DFT results

formula & symmetry & case & functional & remark & ¹⁷O nuclear quadrupole coupling e²Qq/h [MHz] & spin density integrated over the atom's Voronoi cell [electrons] \\
\hline
α-quartz SiO2 & P3221 & P on Si's site next to interstitial F, charge +1, spin 1/2, about C1 symmetry, nucleus: O with 2 Si at 1.60 to 1.61 Å, 2.58 Å from the atom with the most spin & r2SCAN on HSE06 geometries & HSE06, which gave the structure, may spread the hole too far & -4.98 & 0.037 \\
monoclinic hafnium dioxide & - & Ru$_{\mathrm{Hf}}$, charge 0, spin 1, about C1 symmetry, nucleus: O with 1 Ru at 1.92 Å and 2 Hf at 2.07 to 2.16 Å, 1.92 Å from the atom with the most spin & r2SCAN on HSE06 geometries & - & -4.30 & 0.115 \\